Computed values

Q: What does GW (G₀W₀@r²SCAN) give for Zr₇O₈N₄ (P1)?
A: The calculated E_gap is 4.34 eV.